Computed values

Q: What does HSE06 give for Li3 Np2 Se6 Y1 (C2/m)?
A: The calculated least direct gap is 1.83 eV.

Task: estimate the r2SCAN result for Au2 Bi1 Ge1 (R-3m).
Answer: field gradient Vzz (Ge) 4.90 ×10²¹ V/m², field gradient's asymmetry (Ge) 0.00, quadrupole coupling size (Ge) 23.2 MHz, highest NQR line (Ge) 3.87 MHz, field gradient Vzz (Bi) -4.84 ×10²¹ V/m² and field gradient's asymmetry (Bi) 0.00

Q: What does r2SCAN give for Zr4Mn (I4/m)?
A: The density is 6.60 g/cm³.

Q: What does r2SCAN give for Cu2 Sc1 Zn4 (I4/mmm)?
A: The volume is 14.2 Å³/atom.